formula; space group; system; theory; remark; result
rhombohedral GeBi2Te4; R3m; -; PW91; -; hole conductivity effective mass (directional harmonic mean) 0.212 m0
monoclinic Sn2BiSb3Te8; Cm; isolated sheet, 2 layers; rev-vdW-DF2; -; hole conductivity effective mass (directional harmonic mean) 0.367 m0
monoclinic Sb2NbVO10; Pm; -; SCAN; doubtful; hole conductivity effective mass (directional harmonic mean) 8.001 m0
monoclinic AlGaCl6; C2; -; PBE+D3(BJ); -; "hole conductivity effective mass (directional harmonic mean) 1.714 m0; shear modulus (VRH average) 11.21 GPa; isotropic Young's modulus in the Voigt–Reuss–Hill (VRH) scheme 28.45 GPa; max. Γ phonon freq. (computed cell) 389.3 cm⁻¹; formation energy referenced to the C2/m phases of AlCl3 and GaCl3 1.099 meV per atom; νH 0.269"
La4S3OTe2; C222; -; DFT (PBEsol); doubtful; hole conductivity effective mass (directional harmonic mean) 0.467 m0
triclinic CaCdZn2Br8; P-1; -; GLLB-SC; doubtful; hole conductivity effective mass (directional harmonic mean) 2.046 m0
Ga2SeS; P63mc; sheet, 2 layers; r2SCAN+D3(BJ); -; hole conductivity effective mass (directional harmonic mean) 3.722 m0
rhombohedral BiSbTe3; R3m; isolated sheet, 1 layer; PBE+D3; -; hole conductivity effective mass (directional harmonic mean) 0.343 m0
monoclinic Sn2GeS2Se4; Cm; isolated sheet, 2 layers; PBE+D3(BJ); doubtful: the gap is so narrow that the bands may be inverted; hole conductivity effective mass (directional harmonic mean) 0.348 m0
BaPbHf2O6; P4/mmm; -; mBJ; -; hole conductivity effective mass (directional harmonic mean) 0.682 m0
rhombohedral PbSnSTe; R3m; -; DFT (r2SCAN); doubtful; hole conductivity effective mass (directional harmonic mean) 0.125 m0
orthorhombic Hg2Zn3S4Se; Imm2; -; DFT (PBEsol); -; "hole conductivity effective mass (directional harmonic mean) 0.176 m0; shear modulus (VRH average) 23.79 GPa; isotropic Young's modulus in the Voigt–Reuss–Hill (VRH) scheme 64.08 GPa; νH 0.347; polycrystalline longitudinal elastic wave velocity vl 4.096 km/s"
In3GaTe2Se2; C2; -; DFT (LDA); doubtful: the gap is so narrow that the bands may be inverted; hole conductivity effective mass (directional harmonic mean) 0.365 m0
monoclinic ScCu3In2O6; C2/m; -; r2SCAN+D3(BJ)-ATM; doubtful; hole conductivity effective mass (directional harmonic mean) 2.826 m0
α-CsPbI3; Pm-3m; -; PBE+D3(BJ); -; hole conductivity effective mass (directional harmonic mean) 0.130 m0
4H-PbI2; P63mc; -; DFT (LDA); -; hole conductivity effective mass (directional harmonic mean) 1.032 m0
monoclinic NaLaHfZrO6; Cm; -; DFT (PBEsol); doubtful; hole conductivity effective mass (directional harmonic mean) 1.889 m0
rhombohedral Sb2S3; R-3m; -; r2SCAN+D3(BJ); -; hole conductivity effective mass (directional harmonic mean) 0.588 m0
orthorhombic MgCl2; Pna21; -; DFT (r2SCAN); doubtful; hole conductivity effective mass (directional harmonic mean) 4.908 m0
monoclinic Sn4SeS3; Pm; -; DFT (PBE); -; hole conductivity effective mass (directional harmonic mean) 0.446 m0
orthorhombic GeCSi4; C2221; -; DFT (LDA); doubtful: the gap is so narrow that the bands may be inverted; hole conductivity effective mass (directional harmonic mean) 0.341 m0
HfZrSn2Se8; C2; -; r2SCAN+rVV10; doubtful; hole conductivity effective mass (directional harmonic mean) 0.674 m0
monoclinic In3Al2P5; Cm; -; PBE+D3(BJ); -; hole conductivity effective mass (directional harmonic mean) 0.265 m0
ZrGe2Si3N8; Pm; -; DFT (LDA); -; "hole conductivity effective mass (directional harmonic mean) 1.204 m0; formation energy referenced to the Pm phases of Ge3Si3N8 and Zr3Si3N8 32.25 meV per atom"